Computed values

TiCuAl intermetallic (space group I4mm, #107), neutral titanium monovacancy (V_Ti), 27 atoms per supercell / SG4 / DOS within ~0.4 eV of E_F: 0.735 states/eV per atom
strontium copper silicide (SrCuSi3) (space group I4mm, #107) / DFT-r2SCAN / DOS within ~0.4 eV of E_F: 0.200 states/eV per atom
cobalt hafnium silicide (Co2HfSi2) (space group I4/mmm, #139), platinum substitutional on cobalt (Pt_Co), on 1 of 10 sublattice sites / DFT-PBEsol / DOS within ~0.4 eV of E_F: 0.547 states/eV per atom
MgScGa6 (space group P4/mmm), Pb substituting for Ga (site 1 of 2), 1 in 24 / r²SCAN+SOC / DOS within ~0.4 eV of E_F: 0.381 states/eV per atom
MnPt4Co5 (space group P4/m) / rev-vdW-DF2 / DOS within ~0.4 eV of E_F: 1.434 states/eV per atom / spin polarization near the Fermi level: -30.68 % / largest atomic spin magnetic moment: 2.987 Bohr magnetons
Sr2CuSi (space group R3m), K substituting for Sr (site 2 of 2), 1 in 26 / DFT-HSE06 / DOS within ~0.4 eV of E_F: 0.517 states/eV per atom
La2RhAgBi4 intermetallic (space group P-4m2, #115) / vdW-DF-cx / DOS within ~0.4 eV of E_F: 0.648 states/eV per atom
WAl12 (space group Im-3), Pb substituting for W, 1 in 4 / r²SCAN+SOC / DOS within ~0.4 eV of E_F: 0.293 states/eV per atom
4H-NbSe2 (space group P-6m2, #187), bromine substitutional on selenium (Br_Se) (site 1 of 4), on 1 of 24 sublattice sites / TM / DOS within ~0.4 eV of E_F: 0.724 states/eV per atom
NbCoNiAl intermetallic (space group F-43m, #216) / DFT-HSE06 / DOS within ~0.4 eV of E_F: 0.427 states/eV per atom / spin polarization near the Fermi level: -5.43 % / largest atomic spin magnetic moment: 1.766 Bohr magnetons
TaMo5Mn2Ru4 intermetallic (space group I4mm, #107) / DFT-PBEsol / DOS within ~0.4 eV of E_F: 1.139 states/eV per atom / Hill shear modulus: 79.60 GPa / Young's modulus (Voigt–Reuss–Hill average): 218.6 GPa / isotropic Poisson ratio (VRH): 0.373 / v_L (polycrystal): 5.836 km/s / speed of sound (shear waves, polycrystal): 2.626 km/s
Ti3Ir2Sn3 intermetallic (space group P-62m, #189), scandium substitutional on titanium (Sc_Ti), on 1 of 9 sublattice sites / HISS / DOS within ~0.4 eV of E_F: 0.472 states/eV per atom
MoWPt4 (space group C2/m) / DFT-PBEsol / DOS within ~0.4 eV of E_F: 0.542 states/eV per atom / energy relative to the composition-weighted average of WPt2 and MoPt2 in their Immm forms: -1.965 meV/atom
TiNbWAl9 intermetallic (space group Cm, #8), tantalum substitutional on niobium (Ta_Nb), on 1 of 5 sublattice sites / DFT-HSE06 / DOS within ~0.4 eV of E_F: 0.141 states/eV per atom
Au2Ag2In intermetallic (space group R3m, #160) / TASK / DOS within ~0.4 eV of E_F: 0.289 states/eV per atom
scandium oxide (Sc3O) (space group P63/mcm, #193), neutral oxygen monovacancy (V_O), 24 atoms per supercell / DFT-HSE06 / DOS within ~0.4 eV of E_F: 0.815 states/eV per atom
BaLa2Co (space group R3m), Ru substituting for Co, 1 in 7 / DFT-HSE06 / DOS within ~0.4 eV of E_F: 0.828 states/eV per atom
Ag6InSn (space group P-6m2), neutral Sn-on-Ag antisite (site 1 of 2), 24-atom cell / mBEEF (remark: doubtful) / DOS within ~0.4 eV of E_F: 0.288 states/eV per atom
VIn15 intermetallic (space group Fmm2, #42), middle pair / DFT-r2SCAN / DOS within ~0.4 eV of E_F: 0.473 states/eV per atom / spin polarization near the Fermi level: 9.48 % / M_tot per cell: 6.089 Bohr magnetons / largest atomic spin magnetic moment: 2.978 Bohr magnetons
Ag4Al3 (space group R3m), neutral Ag-on-Al antisite (site 2 of 3), 28-atom cell / HSE12s / DOS within ~0.4 eV of E_F: 0.250 states/eV per atom
HfZrNbS6, neutral Hf vacancy in a sheet, 36-atom cell / SG4 / DOS within ~0.4 eV of E_F: 0.065 states/eV per atom
Mg2ScZn intermetallic (space group F-43m, #216) / r²SCAN+D3(BJ) / DOS within ~0.4 eV of E_F: 0.392 states/eV per atom
copper tin telluride (Cu2SnTe3) (space group Cm, #8) / DFT-PBEsol / DOS within ~0.4 eV of E_F: 0.237 states/eV per atom
La3Bi2S (space group P-3m1) / DFT-PBEsol / DOS within ~0.4 eV of E_F: 0.386 states/eV per atom
Cu2Al3 intermetallic (space group P-3m1, #164), gallium substitutional on copper (Ga_Cu), on 1 of 12 sublattice sites / DFT-HSE06 / DOS within ~0.4 eV of E_F: 0.239 states/eV per atom
Y5Ir2 intermetallic (space group P-1, #2), ruthenium substitutional on iridium (Ru_Ir), on 1 of 8 sublattice sites / DFT-r2SCAN / DOS within ~0.4 eV of E_F: 0.919 states/eV per atom
MnAu5Zn2 intermetallic (space group Pbam, #55), neutral gold monovacancy (V_Au) (site 1 of 3), 32 atoms per supercell / DFT-HSE06 / DOS within ~0.4 eV of E_F: 0.259 states/eV per atom / spin polarization near the Fermi level: -7.27 % / M_tot per cell: 18.11 Bohr magnetons / largest atomic spin magnetic moment: 4.494 Bohr magnetons
La3Pt2Zn4 intermetallic (space group C2/m, #12) / vdW-DF3-opt2 / DOS within ~0.4 eV of E_F: 0.732 states/eV per atom
hafnium zirconium tantalum sulfide (Hf2Zr2TaS10) (space group P-3m1, #164) / optB88-vdW / DOS within ~0.4 eV of E_F: 0.220 states/eV per atom
TaMoIr2 (space group P4/mmm), neutral Ir vacancy, 32-atom cell / DFT-HSE06 / DOS within ~0.4 eV of E_F: 0.562 states/eV per atom
TiNb2C2 (space group C2/c), Si substituting for C, 1 in 12 / r²SCAN+SOC / DOS within ~0.4 eV of E_F: 0.518 states/eV per atom
La4Ge2As (space group I-42d), Si substituting for Ge, 1 in 8 / DFT-PBEsol / DOS within ~0.4 eV of E_F: 0.703 states/eV per atom